First-principles data

r2SCAN run on tetragonal TaVCu6Zn4 (I4/mmm), +1.2% shear strain between [110] and [001] finished: lowest optical phonon at the zone centre (negative if imaginary) = 87.23 cm⁻¹